We ran DFT (r2SCAN) on VIrSb (F-43m) (at 2.5 GPa) and found that its electronic density of states near the Fermi level (within about 0.2 eV) is 0.614 states/eV per atom, its average band velocity magnitude at E_F is 2.373 10⁵ m/s, its spin polarization ratio near the Fermi energy is 100 % and its largest local spin magnetic moment μ_spin is 1.186 μ_B. When rhombohedral ordered Si₀.₅Ge₀.₅ (R3, No. 146) is calculated with hybrid DFT (HSE06), the electronic density of states near the Fermi level (within about 0.2 eV) is 0.020 states/eV per atom. When tetragonal Ga₂AuLa₃ (P4/mmm, No. 123) (-0.75% biaxial strain parallel to (001)) is calculated with hybrid DFT (HSE06), the electronic density of states near the Fermi level (within about 0.2 eV) is 0.712 states/eV per atom, the strain energy per atom is 0.725 meV per atom and the mean in-plane stress (negative in compression) is -0.162 GPa. We ran mBEEF on VWRhAu (Pmmm) and found that its electronic density of states near the Fermi level (within about 0.2 eV) is 0.724 states/eV per atom and its average band velocity magnitude at E_F is 3.800 10⁵ m/s. When LaPd2Sn (R-3m) is calculated with WC, the electronic density of states near the Fermi level (within about 0.2 eV) is 0.697 states/eV per atom and the average band velocity magnitude at E_F is 4.882 10⁵ m/s. When tetragonal ordered Pt₃Si₀.₅Ge₀.₅ (I4̄2m, No. 121) is calculated with DFT (PBEsol), the electronic density of states near the Fermi level (within about 0.2 eV) is 0.276 states/eV per atom. We ran DFT (r2SCAN) on orthorhombic IrHf₂Si₂ (Immm, No. 71) and found that its electronic density of states near the Fermi level (within about 0.2 eV) is 0.500 states/eV per atom. When Ti6Al2P (P-62m) is calculated with DFT-LDA, the electronic density of states near the Fermi level (within about 0.2 eV) is 0.849 states/eV per atom. When trigonal V₃S₅Se (P3m1, No. 156) is calculated with rVV10+SOC, the electronic density of states near the Fermi level (within about 0.2 eV) is 0.488 states/eV per atom, the largest local spin magnetic moment μ_spin is 0.782 μ_B and the magnitude of the largest atomic orbital magnetic moment is 0.007 μ_B. We ran hybrid DFT (HSE06) on orthorhombic Co₅Si (Cmmm, No. 65) and found that its electronic density of states near the Fermi level (within about 0.2 eV) is 0.288 states/eV per atom, its spin polarization ratio near the Fermi energy is -9.46 % and its largest local spin magnetic moment μ_spin is 1.877 μ_B. We ran AM05 on cubic InZnPdTi (F4̄3m, No. 216) and found that its electronic density of states near the Fermi level (within about 0.2 eV) is 0.550 states/eV per atom and its average band velocity magnitude at E_F is 3.756 10⁵ m/s. When orthorhombic SnNb₂Ti (Ama2, No. 40) is calculated with HSE03, the electronic density of states near the Fermi level (within about 0.2 eV) is 1.220 states/eV per atom. When L12 Co₃V is calculated with DFT (PBEsol), the electronic density of states near the Fermi level (within about 0.2 eV) is 0.850 states/eV per atom and the average band velocity magnitude at E_F is 2.802 10⁵ m/s. When BAl3N2P2 (P3m1) is calculated with r2SCAN+SOC, the electronic density of states near the Fermi level (within about 0.2 eV) is 0.092 states/eV per atom. We ran DFT (r2SCAN) on RhCu2Zn4 (I4/mmm) and found that its electronic density of states near the Fermi level (within about 0.2 eV) is 0.314 states/eV per atom. We ran rMS-RPBEl on tetragonal NiNbSi (P4/nmm, No. 129) and found that its electronic density of states near the Fermi level (within about 0.2 eV) is 0.798 states/eV per atom.